Simulation summary

clean Mo(110) surface, MoO2Cl2 adsorbed on a full inhibitor layer of CF3COOH (bound by CF3COOH → C2OF3* + O* + ½ H2; 3.9 per nm²), 1.54 nm² periodic slab model; optB88-vdW//r2SCAN+rVV10 (remark: not checked against measurements); molecular adsorption energy (negative if bound) -1.61 eV
clean Ru(0001) surface, H2 adsorbed on a full inhibitor layer of acetylacetone (enol) (bound by Hacac → C5H7O2* + ½ H2; 2.5 per nm²), 1.57 nm² periodic slab model; rev-vdW-DF2//r2SCAN+rVV10 (remark: r2SCAN+rVV10 missed its lab check on layers' densities and losses; the adsorbed molecule has a nearly broken bond); molecular adsorption energy (negative if bound) -0.30 eV
amorphous HfO2 with 6.7 OH per 100 Å² of surface, HfCl4 adsorbed on a full inhibitor layer of hexanethiol (bound by HexSH + OH* → C6H13S* + H2O; 4.2 per nm²), 1.19 nm² periodic slab model; ωB97M-V//r2SCAN+rVV10 (remark: not checked against measurements; includes a rearrangement of the surface; one patch of a glass that a learned potential made; the adsorbed precursor has a lower state, perhaps behind a barrier); molecular adsorption energy (negative if bound) -1.00 eV
amorphous SiO2 with 4.1 OH per 100 Å² of surface, (cyclopentadienyl)tris(dimethylamido)hafnium adsorbed on a full inhibitor layer of trimethoxy(phenyl)silane (bound by SiPh(OMe)3 + H* → SiC8H11O2* + CH4O; 2.1 per nm²), less one molecule per cell,, 1.45 nm² periodic slab model; r2SCAN+rVV10 (remark: not checked against measurements; one patch of a glass that a learned potential made; the reference layer relaxed to a lower form; the slab has a lower form); molecular adsorption energy (negative if bound) -1.09 eV
a-Si2N2O with NH2, OH and NH surface densities of 1.7, 3.4 and 3.4 nm⁻², tetrakis(ethylmethylamido)hafnium adsorbed, 1.18 nm² periodic slab model; optB88-vdW//r2SCAN+rVV10 (remark: not checked against measurements; crowded by its periodic images; one patch of a glass that a learned potential made; the slab has a lower form); molecular adsorption energy (negative if bound) -1.58 eV
amorphous TiO2 with 4.1 OH per 100 Å² of surface, bis(ethylcyclopentadienyl)ruthenium adsorbed on a full inhibitor layer of acetylacetone (enol) (bound by Hacac + OH* → C5H7O2* + H2O; 2.0 per nm²), less one molecule per cell,, 1.46 nm² periodic slab model; r2SCAN+rVV10 (remark: not checked against measurements; one patch of a glass that a learned potential made); molecular adsorption energy (negative if bound) -0.98 eV
clean Cu(111) surface, MoCl5 adsorbed on a full inhibitor layer of butanethiol (bound by BuSH → C4H9S* + ½ H2; 6.1 per nm²), 1.48 nm² periodic slab model; optB88-vdW//r2SCAN+rVV10 (remark: not checked against measurements; the adsorbed precursor is ionized, so this holds only at about one per cell); molecular adsorption energy (negative if bound) -1.26 eV
clean W(110) surface, (cyclopentadienyl)trimethoxohafnium adsorbed on a full inhibitor layer of acetylacetone (enol) (bound by Hacac → C5H7O2* + ½ H2; 2.7 per nm²), less one molecule per cell,, 1.48 nm² periodic slab model; r2SCAN+rVV10 (remark: not checked against measurements); molecular adsorption energy (negative if bound) -2.23 eV